Calculated properties

PBEsol gives GeSi13 (space group Cm) an orientationally averaged effective hole mass (harmonic average) of 0.210 m₀.
LDA predicts that Al6CrTi (space group P4/mmm) has a calculated VBM–CBM gap of 0.00 eV.
rVV10 gives RuCrTe (space group Cmcm) (under 4 GPa) a DOS within ~0.2 eV of EF of 1.125 states/eV per atom.
PBEsol gives CaGe2S3 (space group P-3m1) a Debye temperature ΘD from the average sound velocity of 416.4 K.
OFR2 predicts that Ni3Fe8Mn (space group Pmmm) (under 2.5 GPa) has a magnetic moment per atom of 2.22 μ_B/atom.
r²SCAN gives Ag8NbMn3 (space group P3m1) (under 10 GPa) a calculated VBM–CBM gap of 0.00 eV.
PBEsol predicts that RuH3 (space group Pm-3m) (on the lattice of FeH3) has an elastic tensor component C44 of 116.0 GPa, a Poisson's ratio (Voigt–Reuss–Hill average) of 0.349, a longitudinal acoustic velocity (polycrystalline average) of 9.211 km/s, an aggregate shear-wave velocity VS of 4.438 km/s and a Debye temperature ΘD from the average sound velocity of 910.5 K.
PBEsol gives Cd3SnSeTe3 (space group R3m) (remark: doubtful: the gap is so narrow that the bands may be inverted) an electron effective mass of 0.12 m₀.
PBE+U predicts that Co3Eu2Ge5 (space group Ibam) has a magnetic moment per atom of 1.32 μ_B/atom.
PBEsol gives CrMgRbCsH6 (space group P3m1) (spin polarization neglected) a volume of 16.3 Å³ per atom.
PBEsol gives manganese distannide (MnSn2) (space group I4/mmm) (remark: not the ground state) a DOS within ~0.2 eV of EF of 0.784 states/eV per atom, an average electron speed at the Fermi level of 5.250 10⁵ m/s, a spin polarisation in the vicinity of the Fermi level of -33.61 %, an elastic tensor component C11 of 87.31 GPa, an elastic tensor component C12 of 49.65 GPa and an elastic tensor component C13 of 49.46 GPa.
LDA gives Pd3FeB4 (space group Pmm2) (parallel magnetic moments) a maximum local spin moment of 1.025 μB.
HSE06 gives NiKO6I (space group P312) (+1.2% axial strain in the [0001] direction) a calculated direct gap Eg,dir of 3.266 eV, a median energy of optical transitions of 6.434 eV, an energy relative to the unstrained structure of 0.467 meV/atom and a uniaxial tensile stress (negative in compression) of 0.716 GPa.
r²SCAN gives Al3CoPt2 (space group P4/mmm) a ΔHf of -0.84 eV/atom.
r²SCAN gives NiSc2C4 (space group Ibam) a lattice parameter along the a axis of 7.292 Å, a length of lattice vector b of 8.948 Å, a c of 4.792 Å, a mass density of 4.178 g/cm³ and an average nearest-neighbor distance of 1.669 Å.
HSE06 gives ordered Cd0.5Zn0.5Se0.75Te0.25 (space group C2) (-0.5% (001) biaxial strain) an electron effective mass of 0.11 m₀.
WC gives ordered Hg0.75Zn0.25Te (space group Pc) an energy per atom referenced to the I-42m atomic arrangement of 5.244 meV/atom.
r²SCAN gives ordered Mg2Sc3Hf0.5Zr0.5 (space group I4/mmm) (+1% (001) biaxial strain) a volume of 23.7 Å³ per atom.
r²SCAN predicts that PtHg8 (space group I4/mmm) has a DOS within ~0.2 eV of EF of 0.419 states/eV per atom.
PBEsol gives tungsten diarsenide (WAs2) (space group C2/m) a ΔHf of -0.12 eV/atom.
r²SCAN predicts that Co21Mn2B6 (space group Fm-3m) (under 1.5 GPa) has a magnetic moment per atom of 1.24 μ_B/atom.
PBEsol predicts that In2Pd2AgAu (space group P3m1) has a volume of 17.0 Å³ per atom.
AM05 gives CoFe5Si2 (space group P-4m2) a ΔHf of -0.42 eV/atom.
HSE06+BSE gives Rb2LiAsF6 (space group Fm-3m) a ground-state direct-exciton binding energy of 1.562 eV, a spectral position of the lowest-energy bright exciton of 4.705 eV and a BSE refractive index at 589 nm of 1.684.
HLE17 gives copper aluminum telluride (CuAlTe2) (space group P42/m) an orientationally averaged effective hole mass (harmonic average) of 0.975 m₀.
LDA gives Zr3As4 (space group I-43d) a calculated VBM–CBM gap of 0.00 eV.
PBEsol predicts that ordered Ge0.5Si0.5C (space group Pmm2) has a DOS within ~0.2 eV of EF of 0.266 states/eV per atom and an average electron speed at the Fermi level of 7.609 10⁵ m/s.
r²SCAN+D3(BJ) gives SnHfS4 (space group P-3m1) an orientationally averaged effective hole mass (harmonic average) of 1.085 m₀.
PBEsol gives RuK4O4 (space group C2/m) (remark: doubtful: the gap is so narrow that the bands may be inverted) an electron effective mass of 4.26 m₀.
SevenNet-l3i5 (machine-learned potential) predicts that Ga3LuC3 (space group Cc) has a bulk elastic modulus of 117 GPa.
optB86b-vdW predicts that In6C3N2 (space group R-3m) has a DOS within ~0.4 eV of EF of 0.114 states/eV per atom.
SCAN gives Na4TeO5 (space group I4) (+0.5% (110) biaxial strain) an electron effective mass of 0.49 m₀.